HSE06@PBE run on RbLiF₂ (C2/c), uniaxially strained by +2.4% along [100] finished: calculated VBM–CBM gap = 8.58 eV
PET-OMat-S (machine-learned potential) run on Ga3Al3As2Sb4 (Cm) finished: bulk modulus = 50 GPa